Simulation summary

Calculations on an O atom (neighbours Zn at 1.89 Å (which has 3 O), Zn at 1.89 Å (4 O), In at 2.11 Å (4 O); 4.36 Å from the defect) at an O vacancy holding one H (charge 0; as H on metal; the missing O was bonded to 3 In; nearest metals In at 2.2 Å, In at 2.3 Å, In at 2.4 Å, Zn at 3.2 Å and In at 3.7 Å) in low-density a-InGaZnO$_4$ (ρ = 4.75 g/cm³) with HSE06 on r²SCAN geometries (remark: not checked against measurements; a learned potential made the glass; it may ionize in a larger cell; this form is never the stable one in HSE06) yield a ¹⁷O isotropic hfcc of -36.1 MHz, a ¹⁷O HFC tensor principal value of least magnitude of -28.9 MHz, a ¹⁷O hyperfine tensor eigenvalue of second-largest magnitude of -29.0 MHz and a ¹⁷O hyperfine coupling A$_{zz}$ (largest-magnitude principal value) of -50.4 MHz. Calculations on an O atom (neighbours Ga at 1.81 Å (which has 4 O), Ga at 1.87 Å (3 O), Ga at 2.12 Å (5 O); 3.41 Å from the defect) at an O vacancy holding one H (charge 0; as H on metal; the missing O was bonded to 2 Ga and 2 Zn; nearest metals Zn at 1.8 Å, Ga at 1.9 Å, Ga at 2.0 Å, Zn at 2.2 Å and Ga at 3.3 Å) in amorphous Ga-Zn oxide (Ga:Zn = 5:1) with HSE06 on r²SCAN geometries (remark: not checked against measurements; a learned potential made the glass; it may ionize in a larger cell; this form is never the stable one in HSE06) yield a ¹⁷O isotropic hfcc of -98.0 MHz, a ¹⁷O HFC tensor principal value of least magnitude of -89.0 MHz, a ¹⁷O hyperfine tensor eigenvalue of second-largest magnitude of -90.0 MHz and a ¹⁷O hyperfine coupling A$_{zz}$ (largest-magnitude principal value) of -114 MHz.